Calculated properties

transition-state theory on HSE06-D3(BJ)//r2SCAN+rVV10 predicts that the reaction [C4H12NSi]* + Mo(cht)(CO)3 → [C4H12NSi]Mo(cht)(CO)2* + CO (Mo(cht)(CO)3 = tricarbonyl(cycloheptatriene)molybdenum) at a full inhibitor layer of bis(dimethylamino)dimethylsilane (bound by SiMe2(NMe2)2 + H* → SiC4H12N* + C2H7N; 1.8 per nm²) on amorphous Al2O3 with 7.2 OH per nm² (1.11 nm² cell, gas at 10 Pa) (remark: not checked against measurements; a spectator ligand has slipped on or left its metal; an unconfirmed saddle; one patch of a glass that a learned potential made; the slab has a lower form; with estimated vibrations) has a log10 of the net rate per site in s⁻¹ at 150 °C, ignoring competing reactions of -16.2, a log10 of the net rate per site in s⁻¹ at 250 °C, ignoring competing reactions of -13.5 and a log10 of the net rate per site in s⁻¹ at 350 °C, ignoring competing reactions of -11.7.
RPBE-D3//r2SCAN+rVV10 predicts that HfCl4 adsorbed on bare 4H-SiC(11-20) (coverage 0.93 per nm², intact) (remark: the same calculation in r2SCAN+rVV10 missed its lab check) has an adsorption energy E_ads (negative = exothermic) of -2.68 eV.
r2SCAN+SOC + Boltzmann transport with a constant mean free path predicts that TlTe (space group I4/mcm) (r2SCAN structure) (remark: the same calculation in r2SCAN missed its lab check; without dispersion, so weakly bound layers or chains may lie too far apart; so anisotropic that a polycrystal's value can lie far from the mean) has an apparent carrier concentration from the magnitude of the mean Hall coefficient at 295 K of 0.318 ×10²² cm⁻³ and a Hall mobility per nanometre of carrier mean free path (T = 295 K) of 3.27 cm2/V·s.
RPBE on rescaled rev-vdW-DF2 geometries gives the Al-terminated Al3Ta(110) slab with N substituted at one Al site 4.0 Å below the surface (N relaxes off the site) (remark: the same calculation in rev-vdW-DF2 missed its lab check on pure metals) a substitution energy of N for Al (N referenced to gas-phase NH3 minus 3/2 H2, Al to solid Al) of 2.18 eV.